## zinc blende GaAs in F-43m, Ga(As)–Zn(Ga), charge 0, spin 1/2, about Cs symmetry, nucleus: As with 4 Ga at 2.45 to 2.46 Å, 8.03 Å from the atom with the most spin, mean of 2 alike
PBEsol on HSE06 geometries results
remark: probably depends on the cell's size; rough, as it's sensitive to the k-mesh
⁷⁵As NQCC: -8.47 MHz